We ran rSCAN on NiAuCu2In2 [P3m1] (remark: doubtful: it includes the strain energy of another functional's geometry) and found that its energy of formation is -0.05 eV/atom.
We ran PET-OMat-S (machine-learned potential) on Ni3PtGeSi3 [Pm] (at 6 GPa) and found that its volume is 12.9 Å³/atom.